Calculated properties

At the r2SCAN meta-GGA level, BaHgO2 [P-6m2] shows a formation energy per atom of -1.8 eV/atom.
At the GGA-PBE level, Li2AlCrS4 [P-3m1] shows a formation energy per atom of -1.1 eV/atom.
According to r2SCAN meta-GGA, Rb3Mn4CuP4 [Amm2] has a formation energy per atom of -0.5 eV/atom.
At the r²SCAN+U level, PbNiPdF6 [P21] shows a formation energy per atom of -2.0 eV/atom.
According to r²SCAN+rVV10, BaSrS4 [P2/c] has a formation energy per atom of -1.7 eV/atom.
According to r2SCAN meta-GGA, Sr3Ni2O5F2 [I4/mmm] has a formation energy per atom of -2.5 eV/atom.
According to GGA-PBEsol, Rh3Tl2Pb [P6/mmm] has a formation energy per atom of 0.0 eV/atom.
According to r²SCAN+U, RaBaFeTeO6 [Cccm] has a formation energy per atom of -2.2 eV/atom.
According to r²SCAN+rVV10, CsBi2O3I [R3m] has a formation energy per atom of -1.4 eV/atom.
At the r²SCAN+rVV10 level, KMgBi [P4/nmm] shows a formation energy per atom of -0.6 eV/atom.
At the r²SCAN+rVV10 level, FeClF [Pmmn] shows a formation energy per atom of -1.7 eV/atom.
According to r2SCAN meta-GGA, Fe2NiRh [Pm-3m] has a formation energy per atom of -0.1 eV/atom.
At the HSE06 hybrid DFT level, BaCd(SO4)2 [P321] shows a formation energy per atom of -1.9 eV/atom.
At the GGA-PBE level, half-Heusler ErNiSb shows a formation energy per atom of -0.9 eV/atom.
At the r2SCAN meta-GGA level, NiIr2 [P4/mmm] shows a formation energy per atom of 0.0 eV/atom.
According to r²SCAN+rVV10, Tl2C15F2 [P1] has a formation energy per atom of -0.4 eV/atom.
At the r²SCAN+U level, Fe3VO6 [P1] shows a formation energy per atom of -1.8 eV/atom.
According to r2SCAN meta-GGA, Lu3NS3 [P63/m] has a formation energy per atom of -2.1 eV/atom.
At the HSE06 hybrid DFT level, rock-salt CaTe shows a formation energy per atom of -1.8 eV/atom. When it is measured, the formation enthalpy is -65 kcal/mol (NaCl type, 298 K).
According to r2SCAN meta-GGA, Na2C2 [Immm] has a formation energy per atom of 0.1 eV/atom. As measured, Na2C2 (I41/acd) has a formation enthalpy of 17.18 kJ/mol, or 0.04451 eV/atom (298 K).
At the r2SCAN meta-GGA level, Rb2CuMo2Br9 [R3m] shows a formation energy per atom of -1.1 eV/atom.
At the GGA-PBE level, Gd3GaO6 [Cmc21] shows a formation energy per atom of -3.1 eV/atom.
According to GGA-PBE, Ti9O [C2/m] has a formation energy per atom of -0.6 eV/atom.
At the r2SCAN meta-GGA level, K2AuOI [Pmma] shows a formation energy per atom of -1.2 eV/atom.